First-principles data

Within hybrid DFT (HSE06), Ni₃Se₄ (Fd-3m, No. 227) is found to have a ΔEf of -0.3 eV atom⁻¹.
InSbSSe₂ (P3m1, No. 156) (+0.5% [11-20] uniaxial strain) was studied in HSE06+D3(BJ), where its photon energy at which the absorption coefficient reaches 10 μm⁻¹ equals 1.931 eV, its 589 nm reflectivity equals 45.65 %, its refractive index n (λ = 589 nm) equals 4.978, its extinction coefficient k at 589 nm equals 0.950, its refractive index n (λ = 193 nm) equals 1.046 and its extinction coefficient k at 193 nm equals 1.922.
Co2PtCu (Pmmm) was studied in PBEsol+SOC, where its average DOS within approximately ±0.2 eV of the Fermi level equals 1.113 states/eV per atom, its maximum local spin moment equals 1.679 Bohr magnetons and its maximum absolute local orbital moment equals 0.086 Bohr magnetons.
SeO₂Cl₂ (Fdd2, No. 43) (at 2 GPa) was studied in BLYP+D3(BJ) (remark: doubtful: it relaxed to a cell whose proportions differ from the given one's by over 8%), where its me* equals 0.51 m₀.
Within DFT (PBEsol), Ti₂Pd₂GaSb (Pmm2, No. 25) (remark: doubtful: it relaxed to a cell whose proportions differ from the given one's by over 8%) is found to have an atomic volume of 18 Å³/atom.
YReFe₄ (F-43m, No. 216) was studied in DFT (PBEsol), where its atomic volume equals 13 Å³/atom.
C₄H₅N₃Se (P-1, No. 2) (at 1.5 GPa) was studied in HSE06+D3 (remark: doubtful: the cell isn't fully relaxed), where its computed smallest direct gap equals 4.535 eV.
Ta₂Nb₂CN₃ (Cm, No. 8) (-2% [100] uniaxial strain) was studied in MN12-L, where its average DOS within approximately ±0.2 eV of the Fermi level equals 0.297 states/eV per atom.
Ca3Mg2Cu2As4 (P-3m1) was studied in optB88-vdW, where its me* equals 0.40 m₀.
Na₂InBO₄ (I-4, No. 82) was studied in DFT (PBEsol), where its me* equals 0.41 m₀.
Within DFT-LDA, Ti₂SiBiTe₂ (P-4m2, No. 115) is found to have a lowest optical-branch frequency at the BZ center (negative for an imaginary mode) of 69.31 cm-1.
1T-Nb₂CS₂ (at 1.5 GPa) was studied in DFT (r2SCAN), where its average DOS within approximately ±0.2 eV of the Fermi level equals 0.281 states/eV per atom.
Ti₇Te (Fm-3m, No. 225) was studied in DFT (r2SCAN), where its a-axis lattice constant equals 8.236 Å, its mass per unit volume equals 5.501 g/cm3, its average distance from each atom to its closest neighbor equals 2.912 Å, its min. Te–1NN distance equals 2.912 Å and its distance from Te to its farthest first-shell neighbor equals 2.912 Å.
YScTi₂V₂Ir₄ (C222, No. 21) (biaxially strained by -4.5% in the (001) plane) was studied in MVS, where its average DOS within approximately ±0.2 eV of the Fermi level equals 0.581 states/eV per atom.
Within SevenNet-0 (machine-learned potential), Pd₄Ag₂Au (Immm, No. 71) is found to have a polycrystalline shear modulus in the Voigt-Reuss-Hill approximation of 24.37 GPa, an isotropic Young's modulus in the Voigt–Reuss–Hill (VRH) scheme of 68.73 GPa, a νH of 0.410, a longitudinal sound speed in the polycrystalline material of 3.649 km s⁻¹, an aggregate shear-wave velocity VS of 1.425 km s⁻¹ and a Debye temperature from elastic constants of 188.7 K.
Ca₃HfTiO₇ (I4mm, No. 107) (at 8 GPa) was studied in DFT (r2SCAN), where its a-axis lattice constant equals 3.913 Å, its lattice constant c equals 19.44 Å, its mass per unit volume equals 5.116 g/cm3, its average distance from each atom to its closest neighbor equals 2.044 Å, its min. Ca–1NN distance equals 2.172 Å and its distance from Ca to its farthest first-shell neighbor equals 2.828 Å.